Computed values

According to rVV10, a sheet of MnSeTe (two layers, parallel, Se over Se) has a density of states within about 0.2 eV of the Fermi level of 0.545 states/eV per atom, a spin polarisation near the Fermi level of 12.97 %, a largest spin moment on one atom of 3.058 μB and a binding energy of the two layers of 0.434 J/m².